When tetragonal Cu₂ZnCl₄ in No. 121 is calculated with MACE-MPA-0+D3(BJ) (machine-learned potential), the bulk modulus B_0 is 27 GPa.
When rhombohedral Hg₃Zn₂S₅ in No. 160 is calculated with Stillinger-Weber (force field), the bulk modulus B_0 is 83 GPa.
When hexagonal LiCaP in No. 189 is calculated with PBEsol, the bulk modulus B_0 is 53 GPa.
When orthorhombic Na₂Li₄PSb in No. 25 is calculated with PBEsol, the bulk modulus B_0 is 22 GPa.
We ran LAK on Sn3Pb in Pm-3m and found that its bulk modulus B_0 is 36 GPa.
We ran PET-OMAD-S+D3(BJ) (machine-learned potential) on Ca2CuO2I in R-3m and found that its bulk modulus B_0 is 60 GPa.
We ran PBEsol on tetragonal PtPd₂In in No. 123 and found that its bulk modulus B_0 is 191 GPa.
We ran PET-OMAD-S (machine-learned potential) on hexagonal TiHf₂B₆ in No. 191 and found that its bulk modulus B_0 is 231 GPa.
We ran PBEsol on monoclinic TaReMoP₃ in No. 8 and found that its bulk modulus B_0 is 240 GPa.
We ran PBEsol on orthorhombic Ag₂HgSiS₂Se₂ in No. 42 and found that its bulk modulus B_0 is 61 GPa.
When cubic Ba₂CaH₆ in No. 225 is calculated with HSE06, the bulk modulus B_0 is 26 GPa.
When monoclinic CaSiGeO₅ in No. 15 is calculated with PBEsol, the bulk modulus B_0 is 145 GPa.